Task: estimate the r2SCAN result for the neutral point defect Liᵢ in GeSn (No. 8) (36-atom supercell).
Answer: density of states within about 0.4 eV of the Fermi energy 0.133 states/eV per atom

Task: estimate the vdW-DF2 result for Ca4PdIn (C2/c).
Answer: density of states within about 0.4 eV of the Fermi energy 0.704 states/eV per atom

Q: What does PBEsol give for the point defect Cu_Pd (11-fold site) in AlNbPd₅ (No. 123) (1 out of 20)?
A: The density of states within about 0.4 eV of the Fermi energy is 0.626 states/eV per atom.

Q: What does PBEsol give for ScPdNi4 (F-43m)?
A: The density of states within about 0.4 eV of the Fermi energy is 1.294 states/eV per atom.